Within ωB97M-V//r2SCAN+rVV10, the reaction [C3H7O]* + Hf(NMe2)4 → NMe2* + [C3H7O]Hf(NMe2)3 (Hf(NMe2)4 = tetrakis(dimethylamido)hafnium) at a full inhibitor layer of isopropanol (bound by iPrOH + OH* → C3H7O* + H2O; 5.0 per nm²), less one molecule per cell, on non-crystalline HfO₂ with 6.7 surface OH groups per square nanometer (1.19 nm² cell) (remark: not checked against measurements; one patch of a glass that a learned potential made) is found to have a ΔE_rxn (separated reactants → adsorbed products) of -0.24 eV and a reaction energy from the separated reactants to the separated products of 0.52 eV.
Within transition-state theory on rev-vdW-DF2//r2SCAN+rVV10, the reaction MoCl5 → MoCl4* + Cl* at a full inhibitor layer of (3-aminopropyl)triethoxysilane (bound by APTES → SiC7H18NO2* + C2H5O*; 1.3 per nm²) on bare W(110) (1.48 nm² cell, gas at 10 Pa) (remark: not checked against measurements; from a constrained structure, not a true saddle; other bonds change too; the adsorbed precursor is ionized, so this holds only at about one per cell; the reference layer relaxed to a lower form; with estimated vibrations) is found to have a common logarithm of the net per-site reaction rate in s⁻¹ at 250 °C, competition from other reactions ignored of 4.1, a common logarithm of the net per-site reaction rate in s⁻¹ at 400 °C, competition from other reactions ignored of 4.1 and a common logarithm of the net per-site reaction rate in s⁻¹ at 550 °C, competition from other reactions ignored of 4.0.
The initial uptake of MoO2Cl2 with no inhibitor on Si(110) with one H on each top Si atom versus amorphous HfO₂ with 6.7 OH per nm² (precursor at 10 Pa) was studied in transition-state theory on r2SCAN+rVV10 (no better than guessing on published processes) (remark: this method missed its lab check on sticking probabilities; first steps on ideal surfaces, not a film's selectivity; one patch of a glass that a learned potential made; the limits are for a further step that takes 1 s or no time; this approach missed its lab check on selectivity), where its lower limit of log10 of the uptake rate on hydrogen-terminated silicon (110) over that on HfO₂ at 250 °C equals -13.0, its lower limit of log10 of the uptake rate on hydrogen-terminated silicon (110) over that on HfO₂ at 400 °C equals -13.9, its lower limit of log10 of the uptake rate on hydrogen-terminated silicon (110) over that on HfO₂ at 550 °C equals -12.4, its upper limit of log10[r(Si(110)-H)/r(HfO₂)] at 250 °C equals -9.9, its upper limit of log10[r(Si(110)-H)/r(HfO₂)] at 400 °C equals -8.7 and its upper limit of log10[r(Si(110)-H)/r(HfO₂)] at 550 °C equals -7.8.
The reaction Ru(tmm)(CO)3 → C7H5O3Ru* + H* (by C-H scission; Ru(tmm)(CO)3 = tricarbonyl(trimethylenemethane)ruthenium) at a full inhibitor layer of acetic acid (bound by AcOH → C2H3O* + O* + ½ H2; 3.9 per nm²), less one molecule per cell, on bare Mo(110) (1.54 nm² cell, gas at 10 Pa) was studied in transition-state theory on r2SCAN+rVV10 (remark: not checked against measurements; no path to this product was searched; with estimated vibrations), where its log10 of the rate constant of the reverse reaction in s⁻¹ at 250 °C equals 1.7.
The reaction Ru(EtCp)2 → C14H17Ru* + H* (by C-H scission; Ru(EtCp)2 = bis(ethylcyclopentadienyl)ruthenium) at a full inhibitor layer of thiophene (bound by thiophene → C4H3S* + ½ H2; 4.7 per nm²), less one molecule per cell, on Cu(111) (clean surface) (1.48 nm² cell, gas at 10 Pa) was studied in transition-state theory on r2SCAN+rVV10 (remark: not checked against measurements; assumes that the H is carried off; with estimated vibrations), where its common logarithm of the net per-site reaction rate in s⁻¹ at 150 °C, competition from other reactions ignored equals -10.2, its common logarithm of the net per-site reaction rate in s⁻¹ at 250 °C, competition from other reactions ignored equals -8.4 and its common logarithm of the net per-site reaction rate in s⁻¹ at 350 °C, competition from other reactions ignored equals -7.1.
Within transition-state theory on r2SCAN+rVV10, the reaction Mn(EtCp)2 → C14H17Mn* + H* (by C-H scission, on the surface's metal atoms; Mn(EtCp)2 = bis(ethylcyclopentadienyl)manganese) on bare TiN(100) (1.16 nm² cell, gas at 10 Pa) (remark: this method missed its lab check on sticking probabilities; crowded by its periodic images; the gas's spin state is unsure; with estimated vibrations) is found to have a log10 of the probability of reaction per gas-surface collision at 250 °C of 0.0.
Within transition-state theory on optB88-vdW//r2SCAN+rVV10, HfCl4 adsorbed on a full inhibitor layer of aniline (bound by aniline + OH* → C6H6N* + H2O; 3.3 per nm²), less one molecule per cell, on hydroxyl-covered hexagonal La₂O₃(0001) (OH coverage 10.0 nm⁻²) (1.20 nm² cell) (remark: not checked against measurements; the slab has a lower form; the surface has many forms, and lower ones may exist; with estimated vibrations) is found to have an activation energy for molecular desorption from the Arrhenius equation at 250 °C of 1.71 eV, a decadic logarithm of the molecular desorption rate constant in s⁻¹ at 150 °C of -1.1, a decadic logarithm of the molecular desorption rate constant in s⁻¹ at 250 °C of 2.8 and a decadic logarithm of the molecular desorption rate constant in s⁻¹ at 350 °C of 5.4.
Within ωB97M-V//r2SCAN+rVV10, the reaction Ru(cymene)(chd·H)* + H2 → RuH(cymene)* + chd·H2 on hydroxylated monoclinic ZrO2(-111), with 4.5 bridging OH per nm², carrying the product of O-H* + Ru(cymene)(chd) → O-Ru(cymene)(chd·H)* (1.33 nm² cell) (remark: not checked against measurements; a lower path may exist) is found to have an activation barrier from the adsorbed state of 1.06 eV and a transition-state energy referenced to the reactants at infinite separation of 0.90 eV.
Within transition-state theory on optB88-vdW//r2SCAN+rVV10 (no better than guessing on published processes), the initial uptake of MoCl5 with no inhibitor on bare molybdenum (110) vs. F-terminated amorphous HfO₂ (6.7 F per nm²) (precursor at 10 Pa) (remark: r2SCAN+rVV10 missed its lab check on sticking probabilities; first steps on ideal surfaces, not a film's selectivity; one patch of a glass that a learned potential made; the limits are for a further step that takes 1 s or no time; the slab has a lower form; this approach missed its lab check on selectivity; uptake on Mo(110) may be too high; uptake on fluorinated HfO2 may be too low) is found to have a log10(r_Mo(110) / rF-HfO₂), lower limit, at 400 °C of 0.0, a log10(r_Mo(110) / rF-HfO₂), lower limit, at 550 °C of 0.0, an upper limit of the common logarithm of the uptake rate on Mo(110) relative to fluorine-terminated HfO₂ at 400 °C of 3.3 and an upper limit of the common logarithm of the uptake rate on Mo(110) relative to fluorine-terminated HfO₂ at 550 °C of 5.8.
Within r2SCAN+rVV10, the reaction Ru(EtCp)* + H2 → RuH(EtCp)* + H* (with that H on an atom that held the fragment) on product state of O-H* + Ru(EtCp)(dmpd) → O-Ru(EtCp)* + Hdmpd on a-Al₂O₃ at 7.2 OH nm⁻² (1.11 nm² cell) (remark: not checked against measurements; a bond of the adsorbed molecule is much longer than in the gas; one patch of a glass that a learned potential made; the slab has a lower form) is found to have an activation barrier from the adsorbed state of 0.83 eV.
Within optB88-vdW//r2SCAN+rVV10, the reaction MoCl5 → MoCl4* + Cl* on clean CoSi₂(111) whose top three atomic planes are Si, Co and Si, in that order (1.10 nm² cell) (remark: not checked against measurements) is found to have a ΔE_rxn (separated reactants → adsorbed products) of -2.56 eV.
The reaction Mo(PhEt)(PhEt·H)* + H2 → MoH(PhEt)* + PhEt·H2 on methylated amorphous SiO2 (a model of SiOCH), with 2.8 Si-CH3 and 1.4 OH per nm², carrying the product of O-H* + Mo(PhEt)2 → O-Mo(PhEt)(PhEt·H)* (1.45 nm² cell) was studied in ωB97M-V//r2SCAN+rVV10 (remark: not checked against measurements; a lower path may exist; one patch of a glass that a learned potential made; the precursor's own reaction is doubtful; the slab may have a lower form), where its activation barrier from the adsorbed state equals 1.22 eV and its transition-state energy referenced to the reactants at infinite separation equals 1.13 eV.